Task: estimate the r2SCAN result for SnMo$_{2}$TaSe$_{4}$S$_{4}$ (space group P3m1, #156) (remark: doubtful: it includes the strain energy of another functional's geometry).
Answer: E$_{mix}$ (ref. TaMo$_{2}$SnS$_{8}$ and TaMo$_{2}$SnSe$_{8}$, both P$\bar{6}$m2) 8.106 meV atom⁻¹